Computed values

Crystal & Symmetry & Case & Theory & Remark & Result \\
\hline
corundum-type In$_{2}$S$_{3}$ & - & gold replacing indium, 1 in 12 & DFT (r2SCAN) & - & energy of substitution 2.85 eV \\
SnPt$_{3}$S$_{8}$ & No. 10 & - & rVV10 & without LO-TO splitting & top zone-centre optical mode 330 cm⁻¹ \\
BaBi2O4 & R-3m & sheet, 1 layer & HISS & - & electron affinity (EA) 1.20 eV \\
ZnCd$_{3}$Se$_{4}$ & No. 215 & neutral antisite zinc on the cadmium sublattice, 32-atom cell & vdW-DF-cx & - & computed maximum bandgap in the neighbourhood of the Fermi energy 0.744 eV; computed highest occupied to lowest unoccupied eigenvalue gap 0.744 eV \\
LaGe$_{2}$TaO$_{8}$ & No. 82 & - & DFT-PBEsol & - & computed maximum bandgap in the neighbourhood of the Fermi energy 3.115 eV; computed highest occupied to lowest unoccupied eigenvalue gap 3.115 eV \\
CaAg$_{2}$GeSi & No. 107 & neutral antisite silicon on the germanium sublattice, 25-atom cell & hybrid DFT (HSE06) & - & mean density of states in a window of roughly ±0.4 eV centred on E$_{F}$ 0.265 states/eV per atom \\
MgRh$_{2}$Al & No. 123 & - & DFT-PBEsol & without LO-TO splitting & top zone-centre optical mode 371 cm⁻¹ \\
Y$_{2}$PdAg & No. 225 & - & hybrid DFT (HSE06) & doubtful: it includes the strain energy of another functional's geometry & formation enthalpy -0.67 eV atom⁻¹ \\